Formula  Symmetry  System  Method  Average volume per atom [A^3/atom]
monoclinic NbTaN  No. 8  under biaxial strain of +0.8% in the (001) plane  GGA-PBE  14